{"formula": "low-cristobalite SiO₂(101) carrying 4.9 single (non-geminal) silanols per nm²", "case": "reaction O-[C3H9Si]* + HfCl4 → O-HfCl3* + [C3H9Si]Cl at a full inhibitor layer of (dimethylamino)trimethylsilane (bound by SiMe3(NMe2) + H* → SiC3H9* + C2H7N; 2.5 per nm²), 1.63 nm² of surface per supercell", "xc": "rev-vdW-DF2//r²SCAN+rVV10", "remark": "not checked against measurements", "transition-state energy (relative to the separated reactants) [eV]": 1.31, "reaction energy (from the separated reactants to the separated products) [eV]": -0.18}